{"formula": "C10H6Tl2F4N4", "sg": "C2/m, monoclinic", "xc": "HSE06+D3", "computed band gap [eV]": 2.98}
{"formula": "fct PtCo", "case": "under uniaxial strain of +1% in the [001] direction", "xc": "DFT-HSE06", "computed band gap [eV]": 0.00, "lab value": "unstrained PtCo (phase not stated): band gap = 0 eV (metallic, no gap)"}
{"formula": "C6H2F4O2", "sg": "P21/c, monoclinic", "xc": "DFT (LDA)", "computed band gap [eV]": 2.73}
{"formula": "FeC4O4", "sg": "Ibam, orthorhombic", "case": "under uniaxial strain of +2% in the [100] direction", "xc": "r²SCAN+rVV10", "computed band gap [eV]": 2.36}
{"formula": "Be5Hg3S7Se", "sg": "P3m1, trigonal", "xc": "BEEF-vdW", "computed band gap [eV]": 0.55}
{"formula": "Zn2PtGe", "sg": "P63/mmc, hexagonal", "xc": "MGGAC", "computed band gap [eV]": 0.00}
{"formula": "C6H18Cl4P2Si", "sg": "P21/c, monoclinic", "xc": "HSE06+D3", "computed band gap [eV]": 5.61}
{"formula": "Ga2Sb2Se3Te3", "sg": "P2/m, monoclinic", "xc": "HSE06+D3(BJ)", "computed band gap [eV]": 0.00}